First-principles data

- Ba₃Cu₃SiGe₂ in R32: PBE atomic volume 26.1 A^3/atom